DFT (PBEsol) run on rhombohedral AuClCsRb [R3m], (11-20) slab, thickness t = 9.6 Å finished: surface energy γ = 0.19 J m-2
LDA (VWN) run on monoclinic Bi4CaLi8Sr [P2/m] (remark: doubtful) finished: electron effective mass m* = 0.32 m0
HISS+SOC run on trigonal AlLaSi2 [P-3m1], (11-20) slab, thickness t = 4.2 Å finished: calculated band-gap energy = 0.00 eV
r2SCAN meta-GGA run on tetragonal AgMgSn2Sr [I-4m2], (100) slab, thickness t = 9.2 Å finished: calculated band-gap energy = 0.00 eV
DFT (PBEsol) run on LaIrRhAs2 [Cmme] finished: mean density of states in a window of roughly ±0.4 eV centred on EF = 0.593 states/eV per atom
HSE06 hybrid DFT run on rhombohedral Al4Ir2Mn [R-3m], (0001) slab, thickness t = 6.7 Å finished: mean density of states in a window of roughly ±0.2 eV centred on EF = 0.379 states/eV per atom, spin polarization P close to the Fermi level = -39.44 %, largest single-site spin moment (m_max) = 3.989 μB
PET-OMAD-S (machine-learned potential) run on In5P3As2 [C2/m], Sn substituting for P (site 2 of 2), 1 in 9 finished: substitution energy = 0.45 eV
r2SCAN meta-GGA run on V6IrNi [Pm-3], Mn substituting for Ir, 1 in 4 finished: unit-cell edge length a = 4.685 angstrom, avg. dopant–NN distance (12 neighbors) = 2.583 angstrom, volumetric strain based on volume per atom = -1.006 %